Simulation summary

Formula  Space group  Method  Result
Ca3Se2Te  No. 164  N12  elastic stiffness constant C13 29.38 GPa; elastic stiffness constant C33 77.97 GPa; elastic stiffness constant C44 35.72 GPa; νH 0.229; longitudinal sound velocity vl (polycrystalline) 4.552 km/s; transverse elastic wave velocity in the polycrystal 2.699 km/s
ZnGa4As4S  No. 160  PBEsol  elastic stiffness constant C13 34.11 GPa; elastic stiffness constant C33 141.5 GPa; elastic stiffness constant C44 35.98 GPa; νH 0.253; longitudinal sound velocity vl (polycrystalline) 4.958 km/s; transverse elastic wave velocity in the polycrystal 2.851 km/s
NaCdP  P63/mmc  PBEsol  elastic stiffness constant C13 16.02 GPa; elastic stiffness constant C33 23.39 GPa; elastic stiffness constant C44 15.22 GPa; νH 0.266; longitudinal sound velocity vl (polycrystalline) 3.885 km/s; transverse elastic wave velocity in the polycrystal 2.193 km/s
K2AgIrH6  No. 164  LDA+SOC  elastic stiffness constant C13 1.05 GPa; elastic stiffness constant C33 166.4 GPa; elastic stiffness constant C44 3.19 GPa; νH 0.298